the reaction Ta(NH2)Br2* + H* → Ta(NH2)Br* + HBr* on N-terminated ε-TaN(10-11) by r2SCAN+rVV10//rev-vdW-DF2 (remark: this method puts whole depositions too far uphill) → ΔE of reaction with adsorbates at infinite separation 2.32 eV